DFT results

1. β-Si3N4(0001) (6.0 OH/nm², 6.0 NH/nm²), N atom (in C8H25HfN4; bonded to H, 2 C and Hf; donating an H bond to O) of reacted Hf(NMe2)4 (turned into C8H25HfN4 (with H from the slab, on O)), coverage 0.67 per nm²: PBEsol ΔSCF on r²SCAN+rVV10 geometries (remark: its lab check passed, but had no case like this; the surface is metastable, as it has a lower form; other products may be lower) N 1s BE (vs. E_vac of the adsorbate-free surface, one-point calibration to experiment) 405.77 eV, N 1s chemical shift referenced to the substrate's own N 1s line 2.86 eV
2. hydroxylated monoclinic HfO2(001), with 7.6 bridging OH per nm², N atom (in C6H18HfN3; bonded to 2 C and Hf, and to Hf of the surface) of the adsorbed product of the step O-H* + Hf(NMe2)4 → O-Hf(NMe2)3* + HNMe2, coverage 0.95 per nm²: r²SCAN ΔSCF on r²SCAN+rVV10 geometries (remark: its lab check passed, but had no case like this; the product may have lower forms) N 1s BE (vs. E_vac of the adsorbate-free surface, one-point calibration to experiment) 402.95 eV
3. hydroxylated α-Al2O3(0001), with 15.3 bridging OH per nm², N atom (in C8H24N4Ta; bonded to 2 C and Ta; accepting an H bond from O; one of 4 alike) of the adsorbed product of the step O-H* + Ta(NMe2)5 → O-Ta(NMe2)4* + HNMe2, coverage 0.73 per nm²: r²SCAN ΔSCF on r²SCAN+rVV10 geometries (remark: its lab check passed, but had no case like this; the product may have lower forms) N 1s BE (vs. E_vac of the adsorbate-free surface, one-point calibration to experiment) 401.75 eV
4. silanol-terminated SiO2 (α-cristobalite, (101) face) with 4.9 single ≡Si–OH sites per nm², N atom (in C6H16MoN3; bonded to 2 C and Mo) of the adsorbed product of the step O-Mo(NtBu)2(NMe2)* → O-Mo(NtBu)(NMe2)(NH)* + Me2C=CH2 (earlier: Mo(NtBu)2(NMe2)2 binds at O-H and loses NMe2 as HNMe2), coverage 0.61 per nm²: HSE06 ΔSCF on r²SCAN+rVV10 geometries (remark: its lab check passed, but had no case like this; the product may have lower forms) N 1s BE (vs. E_vac of the adsorbate-free surface, one-point calibration to experiment) 404.17 eV
5. gaseous N,N'-di-tert-butylacetamidine (HtBu-amd), N atom (bonded to 2 C), isolated molecule: PBEsol ΔSCF on r²SCAN+rVV10 geometries N 1s binding energy (referenced to the vacuum level, calibrated to one measured line) 402.72 eV, N 1s binding energy shift relative to N bonded to 3 H in gas-phase NH3 -2.80 eV
6. clean C54 TiSi2(001) surface, N atom (bonded to 2 C and Si, and to Ti of the surface) of intact adsorbed SiMe2(NMe2)2, coverage 0.64 per nm²: PBEsol ΔSCF on r²SCAN+rVV10 geometries (remark: its lab check passed, but had no case like this; the thin slab distorts; the surface is metastable, as it has a lower form; the hole is probably overscreened in this small cell) N 1s core-level binding energy relative to E_F (calibrated against one experimental peak) 400.00 eV
7. TiN(111)/a-HfO2/TiN(111) stack with 5.2 extra O atoms per nm², mean line of the regular N atoms inside the electrode in a stack: r²SCAN ΔSCF (remark: one small model of the interface; the stack has a lower, rebuilt form) N 1s core-level binding energy referenced to E_F and calibrated against one experimental peak 397.06 eV
8. clean (10-10)-oriented AlN surface, N atom (bonded to 2 C and Si, and to Al of the surface; one of 2 alike) of intact adsorbed SiH(NMe2)3, coverage 1.08 per nm²: HSE06 ΔSCF on r²SCAN+rVV10 geometries (remark: its lab check passed, but had no case like this; at best metastable, as a reacted form is lower) N 1s BE (vs. E_vac of the adsorbate-free surface, one-point calibration to experiment) 405.52 eV, N 1s chemical shift referenced to the substrate's own N 1s line 4.40 eV
9. clean NiSi(010) (Pnma setting, b the shortest axis), N atom (bonded to 3 F, and to Ni of the surface) of intact adsorbed NF3, coverage 0.89 per nm²: RPBE ΔSCF on r²SCAN+rVV10 geometries (remark: its lab check passed, but had no case like this; the thin slab distorts; the surface is metastable, as it has a lower form; at best metastable, as a reacted form is lower) N 1s core-level binding energy relative to E_F (calibrated against one experimental peak) 405.01 eV
10. hydroxylated monoclinic ZrO2(-111) surface (4.5 bridging OH/nm²), N atom (in C9H24HfN3; bonded to 2 C and Hf, and to Zr of the surface; one of 2 alike) of the adsorbed product of the step O-H* + Hf(NEtMe)4 → O-Hf(NEtMe)3* + HNEtMe, coverage 0.75 per nm²: PBEsol ΔSCF on r²SCAN+rVV10 geometries (remark: its lab check passed, but had no case like this; the product may have lower forms) N 1s BE (vs. E_vac of the adsorbate-free surface, one-point calibration to experiment) 402.69 eV
11. bare (110)-oriented molybdenum surface, N atom (bonded to 2 C and Si, and to Mo of the surface) of intact adsorbed SiH3(NiPr2), coverage 0.89 per nm²: PBEsol ΔSCF on r²SCAN+rVV10 geometries (remark: its lab check passed, but had no case like this; at best metastable, as a reacted form is lower) N 1s core-level binding energy relative to E_F (calibrated against one experimental peak) 398.79 eV
12. bare Rh(111), N atom (bonded to N, and to Rh of the surface) of intact adsorbed N2, coverage 1.01 per nm²: r²SCAN ΔSCF on r²SCAN+rVV10 geometries N 1s core-level binding energy relative to E_F (calibrated against one experimental peak) 400.54 eV